crystal; space group; case; method; remark; ionization potential (IP) [eV]
In₆S₂Se₃Te; Cm; isolated sheet, 2 layers thick; rVV10; doubtful; 5.6
ordered CsCl₀.₇₅Br₀.₂₅(100) surface; I4/mmm; t_film = 10.5 Å; PBEsol+D3; -; 5.6
LiSrAs; Pnma; (010) surface, 6.7 Å film; BEEF-vdW; -; 3.5
HfSe₂Te₄Zr₂; Cm; isolated sheet, 1-layer; HSE03; -; 5.0
BaF₆Mo(112̄0) surface; R3̄m; t_film = 7.5 Å; PBEsol; -; 5.0
RbICl; P-1; (100) surface, 13.7 Å film; PBEsol; -; 5.3
N₂STh₂(112̄0) surface; P3̄m1; t_film = 8.0 Å; HSE06; -; 4.3
ordered Hf₀.₆Zr₀.₄S₀.₄Se₁.₆; Cm; isolated sheet, 1-layer; HSE06+D3(BJ); -; 6.3